[HSE06 on r²SCAN geometries] amorphous InGaZnO4 of low density (5.24 g/cm³), O atom (neighbours Ga at 1.81 Å (which has 3 O), Ga at 1.86 Å (4 O), Zn at 2.13 Å (4 O); 3.41 Å from the defect) at an O vacancy (charge +1; the missing O was bonded to 2 Ga and 1 Zn; nearest metals Ga at 1.8 Å, Ga at 1.8 Å, Zn at 2.1 Å, Zn at 2.9 Å and Zn at 3.6 Å) (remark: not checked against measurements; a learned potential made the glass; the structure isn't a minimum in HSE06; this form is never the stable one in HSE06): isotropic ¹⁷O hyperfine coupling = -31.3 MHz, principal ¹⁷O hyperfine value (smallest in size) = -19.6 MHz, principal ¹⁷O hyperfine value (middle in size) = -20.1 MHz, principal ¹⁷O hyperfine value (largest in size) = -54.1 MHz
[B2GP-PLYP-D3(BJ)//ωB97X-D3(BJ)] gas-phase ion-pair formation e⁻ + TiCp2Cl2 → TiCp2Cl⁺ + Cl⁻ + e⁻ (remark: not checked against measurements): thermochemical threshold energy at 0 K = 6.43 eV
[r²SCAN-D4//ωB97X-D3(BJ)] gas-phase ligand-exchange reaction BBr₃ + SiH₂Cl₂ → BBr₂Cl + SiH₂BrCl (remark: not checked against measurements): reaction enthalpy at 298 K = -5.8 kJ/mol
[transition-state theory on r²SCAN+rVV10 (no better than guessing on published processes)] bare Cu(111) against SiOCH (modelled by methylated amorphous SiO₂ with 2.8 Si-CH₃ and 1.4 OH per nm²), initial uptake of bis(cyclopentadienyl)ruthenium after the inhibitor butanethiol (100 Pa; a full layer wherever it stays), partial pressure of the precursor: 10 Pa (remark: this method missed its lab check on sticking probabilities; first steps on ideal surfaces, not a film's selectivity; one patch of a glass that a learned potential made; the slab may have a lower form; this approach missed its lab check on selectivity; uptake on Cu(111) is rough; uptake on SiOCH may be too low): log10 of the uptake rate on Cu(111) over that on SiOCH (150 °C) = -32.4, log10 of the uptake rate on Cu(111) over that on SiOCH (250 °C) = -27.0
[ωB97M-V/SMD//B3LYP-D4 with 12 explicit outer waters and a learned potential's vibrations] aqueous conversion of [FeCl2(OH)(H2O)]⁻ (tetrahedral, quintet) to [FeCl2(OH)(H2O)2]⁻ (trigonal bipyramidal, quintet), equation balanced using liquid H2O (remark: not checked against measurements; unsure by about 10 kJ/mol): standard Gibbs energy change at 25 °C = 2.0 kJ/mol
[r²SCAN+rVV10] single Cl adatom on clean α-Al₂O₃(0001) (remark: may depend on the cell and k-mesh): distance to the nearest Al atom (at its lowest site) = 2.13 Å, height above the clean surface's outermost atom (at its lowest site) = 2.63 Å, Bader charge (at its lowest site) = -0.78 e, magnitude of its Hirshfeld spin moment (at its lowest site) = 0.08 μB
[r²SCAN+rVV10] wurtzite-structure GaN with 16.7% of its cation sites occupied by In, film orientation (0001), -1% biaxial strain, Ga₄₀In₈N₄₈ simulation cell, one quasi-random structure (remark: not checked against measurements): static permittivity perpendicular to c (at fixed strain) = 9.82, static permittivity along c (at fixed strain) = 11.05
[B2GP-PLYP-D3(BJ)//ωB97X-D3(BJ)] gaseous Rh(O)H⁺, quartet, cation of: hydridooxorhodium (remark: the doublet is spin-contaminated, so the true gap may differ much): electronic energy of the doublet relative to the quartet = 0.43 eV
[PBEsol on HSE06 geometries] diamond cubic Si (space group Fd-3m), Al on Si's site next to interstitial Cr, charge 0, spin 5/2, about C3v symmetry, nucleus: Si with 4 Si at 2.36 Å, 4.53 Å from the atom with the most spin, mean of 3 alike: net spin on the atom (in its Voronoi cell) = 0.011 electrons
[LAK] cubic BaHg (space group Pm3̄m), r2SCAN lattice parameters and atomic positions: ballistic conductance per area (across the (001) plane) = 0.490 ×10¹⁵ S/m², ballistic conductance per area (across the (110) plane) = 0.526 ×10¹⁵ S/m², ballistic conductance per area (across the (111) plane) = 0.551 ×10¹⁵ S/m²
[r²SCAN] orthorhombic Lu₂NiSn₆ (space group Cmmm), r²SCAN geometry, a < c < b setting: ballistic conductance per area (across the (111) plane) = 0.454 ×10¹⁵ S/m²
[HSE06 on r²SCAN geometries] amorphous indium zinc oxide with an atomic In:Zn ratio of 1:5, Zn atom (bonded to 4 O; 3.96 Å from the defect) at an O vacancy holding one H (charge -1; as H on metal; the missing O was bonded to 4 Zn; nearest metals Zn at 1.8 Å, Zn at 1.9 Å, Zn at 2.2 Å, Zn at 2.8 Å and Zn at 3.4 Å) (remark: such values missed their lab check; a learned potential made the glass; it may ionize in a larger cell; metals trap two of the electrons, and in HSE06 such forms are almost never as stable as charge +1): quadrupole coupling C_Q of ⁶⁷Zn = -23.5 MHz
[B2GP-PLYP-D3(BJ)//ωB97X-D3(BJ)] gaseous TiF(OH)⁻, doublet, anion of: fluoro(hydroxo)titanium (remark: spin-contaminated): electronic energy of the quartet relative to the doublet = 0.46 eV
[r²SCAN+rVV10] wurtzite-structure AlN with 20.8% of its cation sites occupied by B, stress-free, single Al₃₈B₁₀N₄₈ special quasirandom structure, collective polarization reversal through the hexagonal-BN-like intermediate: spontaneous polarization (half the charge switched along c) = 145.8 μC/cm², mean travel of the anions relative to the cations = 1.146 Å, effective charge of an anion over its travel = -2.97 e
[r²SCAN+rVV10] hydrogen-passivated germanium (111) surface, reaction SnCl4(g) + H* → SnCl3* + HCl(g) (exchange with a surface group; the two bonds swap partners) at a surface Ge atom, 1.25 nm² surface cell: Sn-Ge distance at the transition state (a bond that the reaction forms) = 3.10 Å, Cl-H distance at the transition state (a bond that the reaction forms) = 1.79 Å, Sn-Cl distance at the transition state (a bond that the reaction breaks) = 2.65 Å, Ge-H distance at the transition state (a bond that the reaction breaks) = 1.78 Å, lower bound on the transition state's imaginary frequency = 794 cm-1
[r²SCAN+rVV10] chlorine on the nitrogen site in freestanding monolayer h-BN (remark: a further charge may be stable): most stable charge with Fermi level in mid gap = 0.00 e
[PBE0-D3(BJ)] gaseous ZnH(NMe2): dipole moment = 0.22 D, HOMO energy = -5.73 eV, theoretical HOMO-LUMO gap = 5.27 eV, zero-point energy = 230.2 kJ/mol, standard entropy at 298 K = 323 J/(mol K), harmonic wavenumber of the strongest infrared band = 2953 cm-1
[CCSD(T)//ωB97X-D3(BJ)] reaction CF₂ClBr(g) + e⁻ → CFClBr⁻(g) + F(g) (remark: not checked against measurements): thermochemical threshold energy at 0 K = 2.62 eV
[rev-vdW-DF2] surface reaction MoOBr₄(ads) → MoBr₄(ads) + O(ads) on the Mo/N-terminated (001) plane of β-Mo₂N (remark: this method missed its lab check; the path may rise further; a much lower path may exist; only an estimate, as no saddle converged; further bonds break past the saddle): activation barrier from the adsorbed reactant = 1.55 eV, energy of the transition state relative to the gas-phase reactant = -4.91 eV
[r²SCAN-D4//ωB97X-D3(BJ)] the gas-phase silylation TiCl4 + SiH4 → Ti(SiH3)Cl3 + HCl (remark: not checked against measurements): reaction enthalpy at 298 K = 171.8 kJ/mol
[ωB97M-V//ωB97X-D3(BJ)] the gas-phase dissociation Rh(C5Me5)(CO)2⁻ → Rh(CO)2⁻ + C5Me5 (remark: not checked against measurements): dissociation energy at 0 K = 2.12 eV
[r²SCAN+rVV10] Ir(111), with a quarter layer of O in fcc hollows (2×2), N atom (bonded to N and C) of intact adsorbed benzotriazole, coverage 0.98 per nm²: bond length N-N = 1.30 Å, bond length N-C = 1.36 Å, height above the adsorbate-free surface's top heavy atom = 1.6 Å
[scalar-relativistic LDA] pair of neutral As and Ir atoms in vacuum, lowest electronic state found, classical scattering, repulsive part of the potential, vs. center-of-mass energy (remark: not checked against measurements): momentum-transfer cross section (at 100 eV) = 4.59 Å², momentum-transfer cross section (at 300 eV) = 3.06 Å², momentum-transfer cross section (at 1000 eV) = 1.74 Å², momentum-transfer cross section (at 3000 eV) = 0.973 Å²
[ωB97X-D3(BJ)] gaseous SnF3⁺, singlet, cation of: tin trifluoride: harmonic wavenumber (mode 1 of 6 in ascending order) = 139 cm-1, harmonic wavenumber (mode 2 of 6 in ascending order) = 144 cm-1, harmonic wavenumber (mode 3 of 6 in ascending order) = 157 cm-1, harmonic wavenumber (mode 4 of 6 in ascending order) = 705 cm-1, harmonic wavenumber (mode 5 of 6 in ascending order) = 766 cm-1, harmonic wavenumber (mode 6 of 6 in ascending order) = 767 cm-1
[rev-vdW-DF2] cubic Ir₂Zn₁₁ (space group I4̄3m) (remark: not checked against measurements): harmonic enthalpy of formation at 298 K = -0.180 eV/atom
[harmonic transition-state theory on RPBE//rev-vdW-DF2] reaction AlCpCl2* → AlCl2* + (Cp)* on Al-terminated Al3Ta(110) (remark: the saddle has no imaginary mode on a rigid slab): log10 of the forward rate constant in s⁻¹ (200 °C) = 6.7, log10 of the forward rate constant in s⁻¹ (300 °C) = 7.8, log10 of the forward rate constant in s⁻¹ (400 °C) = 8.5, log10 of the backward rate constant in s⁻¹ (300 °C, per site at unit coverages) = 8.8, log10 of the reaction probability per collision from the gas (300 °C) = -0.6
[r²SCAN on r²SCAN+rVV10 geometries] isolated slab with 6 metal-atom layers built from bulk P42/nmc HfO₂ in the (101) orientation, indexed on a 3.6 × 3.6 × 5.2 Å cell, 1×2 cell, bare, doped with 2 Al for Hf and 1 O vacancy per 89 Å² cell, dopants in the outermost cation layer (remark: not checked against measurements): solution energy (taking up corundum and giving off monoclinic HfO2) = 0.199 eV per Al, change on doping in the vacuum-level step (face near the dopants minus far face) = -0.14 eV
[HSE06] orthorhombic Mg₅Tl₂ (space group Ibam), crystal structure from r2SCAN, cell edges c, a, b in order of increasing length: mean Fermi velocity = 9.54 ×10⁵ m/s
[RPBE//rev-vdW-DF2] *MoO(OH) → *MoO₂ + *H over Mo(321): activation barrier from the adsorbed reactant = 0.51 eV
[rev-vdW-DF2] trigonal Cl₄Mo (space group P3̄1m) (remark: has imaginary modes; open d shells are described poorly without a U; on a k-mesh that can miss the band edges): theoretical band gap = 0.22 eV
[optB88-vdW//rev-vdW-DF2] ZnCl adsorbed on the Ru (0001) facet (remark: the same calculation in rev-vdW-DF2 missed its lab check; some starts fell apart, so it may be short-lived): formation energy (against Zn(s), HCl(g) and H2(g)) = -1.71 eV
[RPBE//rev-vdW-DF2] an adlayer of atomic I on Ni/Si-terminated NiSi(111), 1.16 nm² cell (remark: not checked against measurements): mean formation energy per adsorbate (6.0 per nm², against I2(g)) = -0.79 eV, mean formation energy per adsorbate (6.9 per nm², against I2(g)) = -0.65 eV, mean formation energy per adsorbate (7.8 per nm², against I2(g)) = -0.51 eV